Relaxed structures from a DFT study of the reaction O-Hf(C5H5)2Me* + H2O → O-Hf(C5H5)2(OH)* + CH4 (co-reactant's ligand exchange; following O-H* + HfCp2Me2 → O-Hf(C5H5)2Me* + CH4; the grafted Hf is bonded to one O of the surface) on α-cristobalite SiO2(101) with 4.9 single silanols per nm²

They can include metastable forms and reference structures, such as a clean host or a free molecule. Learned potentials proposed many of the starting structures, and made any amorphous part.

A slab (C11H28HfO64Si32), relaxed in r2SCAN+rVV10 with the first 40 atoms held:
136
Lattice="12.8567 0 0 -2.0524 12.6918 0 0 0 25" pbc="T T F"
H 7.08 2.814 6
H 3.353 5.987 6
H -0.375 9.16 6
H 8.755 12.333 6
H 1.73 0.184 6.474
H 10.859 3.357 6.474
H 7.132 6.53 6.474
H 3.405 9.703 6.474
O 5.86 1.102 7.332
O 2.133 4.275 7.332
O 11.262 7.448 7.332
O 7.535 10.621 7.332
Si 6.589 2.542 7.355
Si 2.862 5.715 7.355
Si -0.866 8.888 7.355
Si 8.264 12.061 7.355
Si 2.254 0.295 7.843
O 9.267 0.518 7.774
Si 11.383 3.467 7.843
O 5.539 3.691 7.774
Si 7.656 6.64 7.843
O 1.812 6.864 7.774
Si 3.929 9.813 7.843
O 10.941 10.037 7.774
O 0 2.816 7.898
O 9.129 5.989 7.898
O 5.402 9.162 7.898
O 1.675 12.335 7.898
Si 5.232 0.017 8.345
O 2.383 1.84 8.29
Si 1.505 3.19 8.345
O 11.512 5.013 8.29
Si 10.634 6.363 8.345
O 7.785 8.186 8.29
Si 6.907 9.536 8.345
O 4.058 11.358 8.29
O 7.806 2.577 8.414
O 4.078 5.75 8.414
O 0.351 8.923 8.414
O 9.481 12.096 8.414
Si 9.109 1.721 8.846
Si 5.378 4.89 8.85
O 10.407 2.68 8.862
O 6.678 5.849 8.863
Si 1.651 8.063 8.851
O 2.951 9.021 8.864
Si 10.78 11.238 8.852
O -0.775 12.193 8.864
O 5.224 0.655 9.83
O 1.524 3.845 9.815
O 10.658 7.014 9.82
O 6.899 10.18 9.828
O 8.948 1.137 10.34
O 5.205 4.282 10.337
O 1.465 7.465 10.341
O 10.586 10.661 10.35
O 0.082 2.183 11.243
O 9.18 5.385 11.242
Si 4.581 0.441 11.295
Si 0.855 3.607 11.256
Si 9.985 6.789 11.263
O 5.453 8.562 11.291
Si 6.244 9.975 11.288
O 1.743 11.715 11.302
O -0.173 4.809 11.584
O 8.98 8.007 11.597
O 5.249 11.191 11.647
O 3.572 1.654 11.652
Si 9.427 1.384 11.865
Si 5.688 4.53 11.863
Si 1.946 7.683 11.872
Si 11.076 10.875 11.879
O 7.154 3.913 12.143
O 3.412 7.062 12.129
O -0.32 10.237 12.116
O 10.888 0.763 12.157
O 9.557 2.957 12.206
O 5.817 6.106 12.165
O 2.068 9.254 12.215
O -1.646 12.443 12.239
O 5.755 0.468 12.404
Si 12.442 1.132 12.379
O 2.018 3.649 12.375
Si 8.698 4.314 12.364
O 11.143 6.796 12.393
Si 4.957 7.457 12.372
O 7.43 9.993 12.392
Si 1.223 10.62 12.382
Si -0.392 5.928 12.737
Si 8.745 9.127 12.745
O 8.357 0.647 12.816
Si 3.343 2.809 12.771
O 4.632 3.786 12.837
O 0.885 6.916 12.828
O 10.018 10.119 12.845
Si 5.038 12.322 12.796
O -0.171 1.797 13.847
O 8.931 4.958 13.844
O 5.165 8.021 13.879
O 1.403 11.2 13.89
H 6.078 8.212 14.132
H 0.739 1.764 14.177
O 2.957 2.199 14.223
H 9.846 4.939 14.159
O -0.747 5.203 14.153
O 8.393 8.407 14.166
H 2.315 11.35 14.169
O 4.812 11.68 14.242
H -0.331 4.353 14.334
H 8.77 7.535 14.327
H 3.629 1.766 14.769
H 7.671 12.436 14.926
H 8.188 1.934 15.046
H 3.431 9.332 15.157
H 5.517 1.611 15.449
H 4.32 0.284 15.612
C 9.216 0.114 15.804
C 8.406 1.267 15.866
C 5.178 0.779 16.079
C 3.65 9.742 16.131
Hf 4.821 11.977 16.207
H 5.718 8.986 16.488
H 1.828 10.897 16.645
C 4.876 9.573 16.823
C 2.823 10.572 16.908
H 4.832 1.196 17.029
C 7.141 12.186 17.075
C 7.898 1.376 17.183
H 7.666 11.282 17.347
H 7.24 2.151 17.542
C 8.386 0.287 17.933
C 4.779 10.268 18.053
C 3.525 10.909 18.096
H 5.545 10.319 18.81
H 3.157 11.541 18.89
H 8.177 0.09 18.972

A slab (C11H28HfO64Si32), relaxed in r2SCAN+rVV10 with the first 40 atoms held:
136
Lattice="12.8567 0 0 -2.0524 12.6918 0 0 0 25" pbc="T T F"
H 7.08 2.814 6
H 3.353 5.987 6
H -0.375 9.16 6
H 8.755 12.333 6
H 1.73 0.184 6.474
H 10.859 3.357 6.474
H 7.132 6.53 6.474
H 3.405 9.703 6.474
O 5.86 1.102 7.332
O 2.133 4.275 7.332
O 11.262 7.448 7.332
O 7.535 10.621 7.332
Si 6.589 2.542 7.355
Si 2.862 5.715 7.355
Si -0.866 8.888 7.355
Si 8.264 12.061 7.355
Si 2.254 0.295 7.843
O 9.267 0.518 7.774
Si 11.383 3.467 7.843
O 5.539 3.691 7.774
Si 7.656 6.64 7.843
O 1.812 6.864 7.774
Si 3.929 9.813 7.843
O 10.941 10.037 7.774
O 0 2.816 7.898
O 9.129 5.989 7.898
O 5.402 9.162 7.898
O 1.675 12.335 7.898
Si 5.232 0.017 8.345
O 2.383 1.84 8.29
Si 1.505 3.19 8.345
O 11.512 5.013 8.29
Si 10.634 6.363 8.345
O 7.785 8.186 8.29
Si 6.907 9.536 8.345
O 4.058 11.358 8.29
O 7.806 2.577 8.414
O 4.078 5.75 8.414
O 0.351 8.923 8.414
O 9.481 12.096 8.414
Si 10.774 11.236 8.847
Si 9.108 1.72 8.851
O 10.408 2.677 8.863
Si 5.378 4.893 8.851
O 6.68 5.848 8.863
Si 1.651 8.067 8.856
O 2.953 9.021 8.862
O -0.775 12.186 8.867
O 1.539 3.846 9.817
O 10.674 7.012 9.818
O 6.944 10.19 9.817
O 5.224 0.581 9.863
O 10.51 10.653 10.327
O 8.929 1.16 10.354
O 5.196 4.318 10.35
O 1.474 7.507 10.364
O 0.14 2.126 11.2
O 9.214 5.339 11.208
O 5.457 8.543 11.2
Si 4.612 0.394 11.349
Si 0.879 3.566 11.255
Si 10 6.754 11.253
Si 6.265 9.948 11.253
O 1.728 11.708 11.459
O -0.173 4.742 11.605
O 8.976 7.953 11.589
O 5.27 11.167 11.597
O 3.643 1.655 11.651
Si 11.041 10.824 11.842
Si 9.424 1.377 11.882
Si 5.684 4.555 11.877
Si 1.932 7.709 11.906
O -0.361 10.16 11.977
O 10.899 0.766 12.109
O 7.152 3.938 12.129
O 5.81 6.128 12.217
O 3.418 7.125 12.156
O -1.664 12.386 12.239
Si 12.454 1.099 12.339
O 9.541 2.943 12.263
Si 4.971 7.5 12.347
O 2.002 9.256 12.35
O 5.802 0.429 12.449
O 2.034 3.608 12.385
Si 8.699 4.314 12.36
O 11.158 6.759 12.384
O 7.42 9.929 12.386
Si 1.112 10.611 12.492
Si -0.386 5.882 12.737
Si 8.738 9.066 12.742
O 8.385 0.603 12.838
Si 3.377 2.792 12.769
O 0.895 6.864 12.826
O 10.005 10.067 12.838
Si 5.086 12.266 12.781
O 4.631 3.809 12.85
O -0.153 1.79 13.795
O 8.922 5.032 13.811
O 5.244 8.192 13.799
O 1.071 11.158 13.991
H 0.767 1.786 14.094
H 6.154 8.152 14.126
O 3.008 2.136 14.211
H 9.821 4.971 14.165
O -0.737 5.184 14.168
H 8.69 7.399 14.234
O 8.406 8.318 14.153
H 5.059 10.567 14.224
O 4.935 11.523 14.212
H -0.363 4.312 14.336
H 3.211 9.253 14.543
H 3.615 1.508 14.62
H -1.759 11.758 14.648
H 0.956 7.941 15.122
C 2.738 9.223 15.508
H 5.265 0.013 15.735
C -1.384 11.716 15.657
C 1.535 8.541 15.809
H 1.497 1.064 15.984
Hf 1.01 10.977 15.981
H 11.05 9.609 16.242
C 4.428 0.025 16.444
C 1.297 0.071 16.352
H 3.948 1.01 16.42
C -1.387 10.572 16.491
C 3.169 9.89 16.669
H 4.04 10.522 16.75
C 1.242 8.766 17.173
H 2.824 12.648 17.44
C -0.397 12.286 17.639
H 0.393 8.368 17.705
C 2.236 9.617 17.702
C -0.806 10.945 17.733
H 2.163 0.162 18.403
H -0.679 10.307 18.593
H 2.28 9.996 18.712

A slab (C11H28HfO64Si32), relaxed in r2SCAN+rVV10 with the first 40 atoms held:
136
Lattice="12.8567 0 0 -2.0524 12.6918 0 0 0 25" pbc="T T F"
H 7.08 2.814 6
H 3.353 5.987 6
H -0.375 9.16 6
H 8.755 12.333 6
H 1.73 0.184 6.474
H 10.859 3.357 6.474
H 7.132 6.53 6.474
H 3.405 9.703 6.474
O 5.86 1.102 7.332
O 2.133 4.275 7.332
O 11.262 7.448 7.332
O 7.535 10.621 7.332
Si 6.589 2.542 7.355
Si 2.862 5.715 7.355
Si -0.866 8.888 7.355
Si 8.264 12.061 7.355
Si 2.254 0.295 7.843
O 9.267 0.518 7.774
Si 11.383 3.467 7.843
O 5.539 3.691 7.774
Si 7.656 6.64 7.843
O 1.812 6.864 7.774
Si 3.929 9.813 7.843
O 10.941 10.037 7.774
O 0 2.816 7.898
O 9.129 5.989 7.898
O 5.402 9.162 7.898
O 1.675 12.335 7.898
Si 5.232 0.017 8.345
O 2.383 1.84 8.29
Si 1.505 3.19 8.345
O 11.512 5.013 8.29
Si 10.634 6.363 8.345
O 7.785 8.186 8.29
Si 6.907 9.536 8.345
O 4.058 11.358 8.29
O 7.806 2.577 8.414
O 4.078 5.75 8.414
O 0.351 8.923 8.414
O 9.481 12.096 8.414
Si 9.106 1.722 8.847
O 10.408 2.677 8.863
Si 5.378 4.889 8.852
O 6.678 5.848 8.864
Si 1.651 8.065 8.854
O 2.953 9.02 8.864
Si 10.781 11.238 8.856
O -0.774 12.195 8.863
O 5.258 0.677 9.81
O 1.532 3.823 9.829
O 10.659 7.002 9.824
O 6.878 10.173 9.833
O 8.921 1.149 10.343
O 5.189 4.287 10.34
O 1.457 7.495 10.354
O 10.602 10.675 10.362
Si 4.581 0.414 11.241
O 0.064 2.169 11.244
O 9.17 5.361 11.233
O 1.768 11.673 11.205
Si 0.859 3.581 11.269
Si 9.976 6.767 11.26
O 5.47 8.528 11.313
Si 6.242 9.954 11.304
O 3.531 1.601 11.564
O -0.152 4.794 11.6
O 8.976 7.988 11.587
O 5.229 11.152 11.686
Si 9.39 1.376 11.873
Si 5.657 4.501 11.875
Si 1.93 7.694 11.892
Si 11.07 10.882 11.901
O 10.853 0.754 12.139
O 7.132 3.898 12.139
O 3.394 7.07 12.138
O 9.527 2.945 12.245
O 5.768 6.068 12.225
O -0.307 10.293 12.155
O 2.053 9.26 12.274
O -1.68 12.448 12.287
O 5.732 0.469 12.366
Si 12.396 1.134 12.383
O 2.012 3.583 12.408
Si 8.672 4.31 12.368
O 11.133 6.767 12.392
Si 4.941 7.444 12.402
O 7.441 9.98 12.389
Si 1.248 10.653 12.359
Si 3.336 2.708 12.732
Si -0.397 5.913 12.747
Si 8.746 9.099 12.748
O 8.325 0.627 12.819
O 4.61 3.702 12.821
O 0.866 6.919 12.837
O 10.028 10.084 12.846
Si 5 12.313 12.804
O -0.25 1.83 13.846
O 8.891 4.993 13.833
O 1.513 11.373 13.806
O 5.126 8.023 13.904
O 3.046 1.945 14.146
H 2.441 11.362 14.09
H 3.298 1.013 14.183
H 0.646 1.774 14.202
H 9.793 4.953 14.18
O -0.742 5.182 14.161
H 6.029 8.216 14.188
O 8.398 8.352 14.152
H -0.383 4.298 14.299
H 8.712 7.448 14.266
O 4.693 11.724 14.257
H 6.42 2.01 14.527
H 9.02 1.686 15.092
H 3.783 9.265 15.437
C 6.84 1.792 15.499
H 7.8 12.032 15.523
H 7.239 10.364 15.646
C 8.206 1.634 15.797
C 7.19 11.348 16.123
Hf 5.063 12.056 16.198
C 3.862 9.837 16.349
H 2.027 11.107 16.336
C 6.103 1.583 16.689
H 5.029 1.645 16.788
C 2.958 10.827 16.807
H 7.68 11.251 17.097
C 8.326 1.355 17.18
H 5.795 9.13 17.184
C 4.934 9.774 17.26
H 9.25 1.177 17.708
C 7.032 1.339 17.736
C 3.464 11.353 18.018
C 4.695 10.718 18.291
H 2.995 12.118 18.616
H 6.791 1.16 18.771
H 5.342 10.916 19.133

A slab (C11H28HfO64Si32), relaxed in r2SCAN+rVV10 with the first 40 atoms held:
136
Lattice="12.8567 0 0 -2.0524 12.6918 0 0 0 25" pbc="T T F"
H 7.08 2.814 6
H 3.353 5.987 6
H -0.375 9.16 6
H 8.755 12.333 6
H 1.73 0.184 6.474
H 10.859 3.357 6.474
H 7.132 6.53 6.474
H 3.405 9.703 6.474
O 5.86 1.102 7.332
O 2.133 4.275 7.332
O 11.262 7.448 7.332
O 7.535 10.621 7.332
Si 6.589 2.542 7.355
Si 2.862 5.715 7.355
Si -0.866 8.888 7.355
Si 8.264 12.061 7.355
Si 2.254 0.294 7.843
O 9.266 0.518 7.774
Si 11.383 3.467 7.843
O 5.539 3.691 7.774
Si 7.656 6.64 7.843
O 1.812 6.864 7.774
Si 3.929 9.813 7.843
O 10.942 10.037 7.774
O 0 2.816 7.898
O 9.129 5.989 7.898
O 5.402 9.162 7.898
O 1.675 12.335 7.898
Si 5.232 0.017 8.345
O 2.383 1.84 8.29
Si 1.505 3.19 8.345
O 11.512 5.013 8.29
Si 10.634 6.363 8.345
O 7.785 8.186 8.29
Si 6.907 9.536 8.345
O 4.058 11.358 8.29
O 7.806 2.577 8.414
O 4.078 5.75 8.414
O 0.351 8.923 8.414
O 9.48 12.096 8.414
Si 9.102 1.719 8.847
Si 10.775 11.239 8.85
O 10.409 2.67 8.866
Si 5.38 4.894 8.853
O 6.681 5.849 8.862
Si 1.65 8.067 8.855
O 2.954 9.019 8.864
O -0.773 12.188 8.867
O 1.549 3.814 9.831
O 10.67 7.006 9.824
O 6.955 10.181 9.819
O 5.247 0.591 9.855
O 8.863 1.149 10.336
O 10.534 10.678 10.345
O 5.211 4.335 10.359
O 1.455 7.516 10.363
O 9.264 5.302 11.23
O 5.495 8.512 11.214
Si 4.64 0.381 11.336
O 0.133 2.13 11.262
Si 0.913 3.548 11.285
Si 10.026 6.729 11.271
Si 6.286 9.924 11.257
O 1.777 11.678 11.423
O 3.647 1.619 11.644
O -0.132 4.736 11.614
O 8.993 7.916 11.632
O 5.27 11.128 11.594
Si 9.414 1.326 11.845
Si 5.708 4.553 11.888
Si 1.94 7.692 11.897
Si 11.059 10.843 11.864
O 10.884 0.673 11.952
O -0.332 10.196 12.001
O 7.178 3.931 12.122
O 3.426 7.094 12.1
Si 12.396 1.08 12.341
O 9.556 2.884 12.252
O 5.824 6.12 12.268
O -1.67 12.392 12.315
O 5.827 0.408 12.437
O 2.076 3.578 12.405
Si 8.733 4.268 12.368
O 11.195 6.748 12.392
Si 4.965 7.483 12.353
O 2.018 9.231 12.375
O 7.445 9.916 12.386
Si 1.164 10.609 12.483
O 8.41 0.551 12.841
Si 3.423 2.753 12.779
O 4.654 3.797 12.846
Si -0.356 5.861 12.754
O 0.925 6.844 12.834
Si 8.759 9.055 12.758
O 10.037 10.046 12.842
Si 5.1 12.23 12.775
O 12.499 1.812 13.791
O 8.963 4.95 13.831
O 5.138 8.197 13.815
H -0.782 8.825 14.027
O 1.191 11.194 13.977
H 3.176 1.095 14.231
O 3.255 2.055 14.232
H 9.866 4.902 14.174
O -0.704 5.141 14.173
H 6.037 8.197 14.172
O 8.425 8.36 14.194
H 4.825 10.524 14.17
O 4.96 11.479 14.204
H -0.34 4.258 14.309
H 8.777 7.476 14.346
H -0.176 1.241 14.55
H 1.601 8.038 14.995
H -1.808 11.887 15.004
C -0.473 8.854 15.06
H 5.223 0.126 15.348
H 1.248 0.581 15.54
C 0.784 8.446 15.569
C -1.139 12.259 15.786
Hf 0.691 10.933 15.902
C -1.247 9.331 16.138
H 10.605 9.718 16.069
C 2.651 12.487 16.232
H 3.184 1.372 16.561
H 3.693 10.571 16.694
H -1.708 12.319 16.718
C 3.625 0.437 16.864
C 2.914 11.281 16.93
C 0.778 8.658 16.963
C -0.471 9.222 17.317
H 1.592 8.429 17.632
C 2.02 11.215 18.029
C 1.171 12.335 17.97
H -0.781 9.511 18.31
H 0.363 12.559 18.649
H 1.978 10.433 18.77

A slab (C11H30HfO65Si32), relaxed in r2SCAN+rVV10 with the first 40 atoms held:
139
Lattice="12.8567 0 0 -2.0524 12.6918 0 0 0 27.5" pbc="T T F"
H 7.08 2.814 6
H 3.353 5.987 6
H -0.375 9.16 6
H 8.755 12.333 6
H 1.73 0.184 6.474
H 10.859 3.357 6.474
H 7.132 6.53 6.474
H 3.405 9.703 6.474
O 5.86 1.102 7.332
O 2.133 4.275 7.332
O 11.262 7.448 7.332
O 7.535 10.621 7.332
Si 6.589 2.542 7.355
Si 2.862 5.715 7.355
Si -0.866 8.888 7.355
Si 8.264 12.061 7.355
Si 2.254 0.294 7.843
O 9.266 0.518 7.774
Si 11.383 3.467 7.843
O 5.539 3.691 7.774
Si 7.656 6.64 7.843
O 1.812 6.864 7.774
Si 3.929 9.813 7.843
O 10.942 10.037 7.774
O 0 2.816 7.898
O 9.129 5.989 7.898
O 5.402 9.162 7.898
O 1.675 12.335 7.898
Si 5.232 0.017 8.345
O 2.383 1.84 8.29
Si 1.505 3.19 8.345
O 11.512 5.013 8.29
Si 10.634 6.363 8.345
O 7.785 8.186 8.29
Si 6.907 9.536 8.345
O 4.058 11.358 8.29
O 7.806 2.577 8.414
O 4.078 5.75 8.414
O 0.351 8.923 8.414
O 9.48 12.096 8.414
Si 9.098 1.721 8.841
Si 5.384 4.896 8.848
O 10.411 2.664 8.869
O 6.682 5.854 8.862
Si 1.65 8.065 8.852
O 2.953 9.019 8.864
Si 10.777 11.237 8.856
O -0.774 12.191 8.865
O 1.533 3.811 9.834
O 10.682 7.012 9.818
O 6.964 10.186 9.817
O 5.226 0.591 9.862
O 8.803 1.169 10.327
O 1.462 7.468 10.34
O 5.253 4.319 10.352
O 10.564 10.679 10.357
O 9.393 5.222 11.218
O 5.543 8.472 11.188
O 0.246 2.053 11.296
Si 0.942 3.515 11.304
Si 10.084 6.688 11.274
Si 6.323 9.888 11.26
Si 4.678 0.356 11.367
O 1.841 11.642 11.456
O 5.294 11.07 11.631
O -0.135 4.651 11.692
O 9 7.819 11.662
O 10.909 0.613 11.751
Si 9.438 1.271 11.802
O 3.691 1.579 11.756
Si 5.806 4.536 11.86
Si 1.989 7.624 11.863
Si 11.098 10.797 11.883
O 3.482 7.024 12.029
O -0.282 10.174 12.001
O 7.277 3.909 12.087
Si 12.378 1.005 12.297
O 9.633 2.806 12.298
O 5.907 6.099 12.25
Si 5.009 7.44 12.32
O 2.073 9.166 12.316
O 5.904 0.404 12.427
O 2.145 3.593 12.383
Si 8.833 4.218 12.366
O 11.264 6.734 12.374
O 7.494 9.867 12.374
O -1.674 12.341 12.374
Si 1.225 10.542 12.488
O 8.49 0.478 12.836
Si 3.487 2.798 12.794
O 4.774 3.769 12.832
Si -0.315 5.829 12.801
O 1.006 6.763 12.816
Si 8.792 8.988 12.766
O 10.088 9.952 12.829
Si 5.148 12.194 12.79
O 12.242 1.68 13.783
H 11.519 2.316 13.842
O 9.057 4.907 13.825
O 5.139 8.149 13.786
O 1.292 11.048 13.998
H 9.971 4.95 14.147
O -0.712 5.208 14.235
H 6.029 8.166 14.163
O 8.441 8.32 14.21
H -0.664 8.603 14.194
H 4.772 10.546 14.221
O 4.989 11.485 14.238
O 3.203 2.308 14.322
H 8.783 7.435 14.374
H -0.075 4.621 14.726
H 3.944 1.96 14.825
H 1.881 8.04 14.883
H 0.437 2.623 15.08
H 10.995 11.373 15.096
H 5.003 0.272 15.249
H 1.75 3.353 15.211
C -0.245 8.642 15.189
H 1.073 0.191 15.316
O 0.82 3.425 15.47
C 1.092 8.353 15.549
C -1.162 11.897 15.755
Hf 0.794 10.817 15.917
C 2.514 12.627 16.178
C -0.935 9.034 16.357
H 10.885 9.328 16.408
H 2.785 1.24 16.526
H 3.857 10.916 16.646
H -1.675 12.059 16.708
C 3.415 0.42 16.832
C 1.229 8.571 16.935
C 2.984 11.499 16.896
C -0.026 8.999 17.437
H 2.133 8.43 17.506
C 2.139 11.319 18.017
C 1.129 12.296 17.967
H -0.248 9.251 18.463
H 0.311 12.409 18.662
H 2.237 10.55 18.767

A slab (C11H30HfO65Si32), relaxed in r2SCAN+rVV10 with the first 40 atoms held:
139
Lattice="12.8567 0 0 -2.0524 12.6918 0 0 0 27.5" pbc="T T F"
H 7.08 2.814 6
H 3.353 5.987 6
H -0.375 9.16 6
H 8.755 12.333 6
H 1.73 0.184 6.474
H 10.859 3.357 6.474
H 7.132 6.53 6.474
H 3.405 9.703 6.474
O 5.86 1.102 7.332
O 2.133 4.275 7.332
O 11.262 7.448 7.332
O 7.535 10.621 7.332
Si 6.589 2.542 7.355
Si 2.862 5.715 7.355
Si -0.866 8.888 7.355
Si 8.264 12.061 7.355
Si 2.254 0.294 7.843
O 9.266 0.518 7.774
Si 11.383 3.467 7.843
O 5.539 3.691 7.774
Si 7.656 6.64 7.843
O 1.812 6.864 7.774
Si 3.929 9.813 7.843
O 10.942 10.037 7.774
O 0 2.816 7.898
O 9.129 5.989 7.898
O 5.402 9.162 7.898
O 1.675 12.335 7.898
Si 5.232 0.017 8.345
O 2.383 1.84 8.29
Si 1.505 3.19 8.345
O 11.512 5.013 8.29
Si 10.634 6.363 8.345
O 7.785 8.186 8.29
Si 6.907 9.536 8.345
O 4.058 11.358 8.29
O 7.806 2.577 8.414
O 4.078 5.75 8.414
O 0.351 8.923 8.414
O 9.48 12.096 8.414
Si 9.099 1.72 8.844
Si 5.381 4.895 8.846
Si 10.777 11.24 8.848
O 10.411 2.665 8.868
O 6.682 5.85 8.86
Si 1.653 8.067 8.852
O 2.952 9.024 8.862
O -0.775 12.192 8.867
O 1.571 3.807 9.836
O 10.678 6.987 9.836
O 6.977 10.206 9.803
O 5.183 0.559 9.875
O 8.824 1.161 10.33
O 5.216 4.316 10.339
O 10.553 10.675 10.344
O 1.488 7.486 10.35
O 5.505 8.515 11.14
O 9.304 5.243 11.226
Si 6.298 9.923 11.23
O 0.208 2.085 11.262
Si 0.965 3.52 11.298
Si 10.048 6.677 11.284
Si 4.651 0.41 11.402
O -0.118 4.681 11.631
O 5.284 11.12 11.576
O 1.765 11.73 11.606
O 9.01 7.848 11.672
O 10.906 0.64 11.808
Si 9.428 1.29 11.82
O 3.704 1.669 11.757
Si 5.753 4.562 11.847
Si 2.01 7.679 11.873
Si 11.08 10.798 11.866
O -0.311 10.161 12.01
O 7.203 3.88 12.058
O 3.492 7.074 12.08
O 5.93 6.137 12.169
Si 12.39 1.029 12.28
O 9.594 2.836 12.281
Si 5.038 7.476 12.298
O 2.078 9.225 12.305
O 5.908 0.444 12.42
O 2.092 3.57 12.446
Si 8.746 4.214 12.354
O 11.218 6.66 12.41
O 7.461 9.889 12.351
O -1.675 12.347 12.356
Si 1.176 10.551 12.554
Si -0.285 5.842 12.742
O 8.483 0.487 12.843
O 4.689 3.903 12.843
O 0.981 6.834 12.804
Si 8.758 9.023 12.757
O 10.048 9.995 12.82
Si 5.132 12.212 12.768
Si 3.486 2.828 12.882
O 5.272 8.193 13.744
O 12.399 1.64 13.8
O 8.918 4.899 13.824
H 12.2 2.574 13.928
H 6.173 8.159 14.096
H 4.898 10.48 14.13
O 1.135 10.935 14.109
O -0.516 5.139 14.205
O 8.367 8.383 14.202
O 4.959 11.442 14.179
H 9.767 4.789 14.261
H -0.941 8.465 14.273
O 3.435 2.31 14.39
H 8.835 7.594 14.49
H -0.043 12.435 14.514
H 0.859 0.785 14.701
H 2.773 1.632 14.678
H 0.248 5.117 14.787
H 1.883 7.722 14.912
H 10.991 10.86 15.03
O 1.7 0.473 15.076
H 3.319 8.71 15.171
C -0.937 8.855 15.281
H 4.919 0.074 15.598
C 2.366 8.407 15.613
C -1.412 10.125 15.675
Hf 1.095 10.205 16.013
C -0.418 8.213 16.428
H 4.245 10.612 16.378
C 2.634 12.134 16.442
H 0.033 7.235 16.461
H 2.612 7.83 16.511
C 3.351 10.991 16.844
C -1.171 10.28 17.055
H 2.823 0.356 17.25
C 1.522 12.277 17.31
C -0.561 9.088 17.525
H -1.416 11.151 17.643
C 2.695 10.428 17.966
C 1.581 11.235 18.266
H -0.256 8.884 18.54
H 2.999 9.536 18.493
H 0.877 11.076 19.068

A slab (C11H30HfO65Si32), relaxed in r2SCAN+rVV10 with the first 40 atoms held:
139
Lattice="12.8567 0 0 -2.0524 12.6918 0 0 0 27.5" pbc="T T F"
H 7.08 2.814 6
H 3.353 5.987 6
H -0.375 9.16 6
H 8.755 12.333 6
H 1.73 0.184 6.474
H 10.859 3.357 6.474
H 7.132 6.53 6.474
H 3.405 9.703 6.474
O 5.86 1.102 7.332
O 2.133 4.275 7.332
O 11.262 7.448 7.332
O 7.535 10.621 7.332
Si 6.589 2.542 7.355
Si 2.862 5.715 7.355
Si -0.866 8.888 7.355
Si 8.264 12.061 7.355
Si 2.254 0.294 7.843
O 9.266 0.518 7.774
Si 11.383 3.467 7.843
O 5.539 3.691 7.774
Si 7.656 6.64 7.843
O 1.812 6.864 7.774
Si 3.929 9.813 7.843
O 10.942 10.037 7.774
O 0 2.816 7.898
O 9.129 5.989 7.898
O 5.402 9.162 7.898
O 1.675 12.335 7.898
Si 5.232 0.017 8.345
O 2.383 1.84 8.29
Si 1.505 3.19 8.345
O 11.512 5.013 8.29
Si 10.634 6.363 8.345
O 7.785 8.186 8.29
Si 6.907 9.536 8.345
O 4.058 11.358 8.29
O 7.806 2.577 8.414
O 4.078 5.75 8.414
O 0.351 8.923 8.414
O 9.48 12.096 8.414
Si 9.099 1.719 8.845
Si 5.382 4.897 8.844
O 10.409 2.666 8.866
O 6.681 5.853 8.862
Si 1.65 8.066 8.852
O 2.953 9.02 8.864
Si 10.778 11.24 8.866
O -0.77 12.188 8.863
O 1.585 3.823 9.826
O 10.674 7.016 9.817
O 6.97 10.189 9.812
O 5.189 0.534 9.885
O 8.806 1.16 10.326
O 5.225 4.33 10.347
O 1.455 7.485 10.346
O 10.582 10.721 10.387
O 0.19 2.049 11.142
Si 0.902 3.496 11.246
O 9.25 5.316 11.208
O 5.429 8.559 11.166
Si 6.265 9.946 11.231
Si 10.027 6.736 11.261
Si 4.638 0.378 11.401
O 5.275 11.176 11.544
O -0.18 4.654 11.559
O 9.001 7.926 11.621
O 1.769 11.697 11.632
O 3.682 1.65 11.708
O 10.874 0.687 11.825
Si 9.406 1.338 11.816
Si 5.732 4.603 11.858
Si 1.918 7.643 11.887
Si 11.036 10.881 11.94
O 7.179 3.958 12.142
O 3.422 7.083 12.103
O 9.549 2.895 12.224
O 5.857 6.177 12.196
O -0.364 10.241 12.165
Si 12.355 1.124 12.292
Si 4.956 7.512 12.311
O 2.029 3.53 12.415
Si 8.743 4.283 12.357
O 11.204 6.716 12.371
O 1.963 9.18 12.363
O 7.399 9.895 12.38
O -1.729 12.426 12.425
O 5.87 0.454 12.453
Si 1.155 10.567 12.637
Si -0.375 5.775 12.711
O 8.445 0.554 12.846
Si 3.439 2.834 12.774
O 4.65 3.897 12.827
O 0.926 6.732 12.787
Si 8.725 9.051 12.754
Si 5.129 12.244 12.757
O 9.975 10.064 12.859
O 12.308 2.002 13.645
O 8.992 4.969 13.816
O 5.162 8.218 13.774
H -0.573 4.06 14.106
H 9.904 4.926 14.141
O -0.734 5.018 14.107
H 6.073 8.22 14.104
H 4.896 10.482 14.091
O 8.358 8.315 14.163
O 1.249 10.978 14.184
O 4.992 11.44 14.156
O 3.317 2.239 14.296
H 8.688 7.417 14.285
H 0.017 1.707 14.423
H 0.064 8.166 14.565
H 2.771 8.225 14.598
H 4.074 2.385 14.869
H 1.893 1.647 15.074
H 5.155 0.249 15.198
C 0.694 8.236 15.436
C 2.11 8.274 15.448
O 1.059 1.36 15.498
H 1.133 0.401 15.586
H -1.492 10.7 16.009
Hf 1.347 10.543 16.147
C 2.845 12.561 16.175
H 4.427 11.034 16.492
H 3.043 0.976 16.734
C 0.246 8.35 16.766
C 2.529 8.426 16.786
C -0.777 11.045 16.768
C 3.524 11.509 16.837
C 3.785 0.229 16.958
H -0.985 12.093 16.997
H -0.782 8.352 17.085
H 3.554 8.489 17.12
C 1.375 8.484 17.604
H -1.043 10.521 17.691
C 2.847 11.257 18.058
C 1.732 12.109 18.123
H 1.357 8.6 18.677
H 3.127 10.521 18.794
H 0.994 12.14 18.91
